Within HSE06, a defect pair of substitutional N on the O site and the O vacancy in InGaZnO<sub>4</sub> (IGZO) (#10) (Ga and Zn ordered in rows, charge 0, spin 1/2, on the O site with 2 Ga and 2 Zn at a mean 1.99 Å and the O site with 2 Ga and 2 Zn at a mean 2.03 Å, about C1 symmetry, nucleus: In with 6 O at 2.16 to 2.24 Å, 4.85 Å from the atom with the most spin) (remark: this charge is never the stable one) is found to have an e²Qq/h of ¹¹⁵In of 187 MHz, a η of 0.54, a Voronoi spin population of the atom of 0.002 electrons and a s contribution to the site's PAW-sphere spin magnetisation of 0.001 electrons.